Simulation summary

compound & system & functional & remark & bond distance R(N–H) [Å] & bond distance R(N–Si) [Å] & r(N_surf–Si_ads) [Å] & hydrogen-bond distance from the donated H to the N acceptor [Å] \\
\hline
β-Si3N4(0001) with 6.0 NH2 and 6.0 NH per nm² & surface N atom (bonded to H and Si, and to Si of the adsorbate; donating an H bond to N; level with the adsorbate-free surface's top heavy atom) beside the adsorbed product of the step N-H* + SiH2(NEt2)2 → N-SiH2(NEt2)* + HNEt2, coverage 0.67 per nm² & r²SCAN+rVV10 & the product may have lower forms & 1.02 & 1.73 & 1.70 & 2.03 \\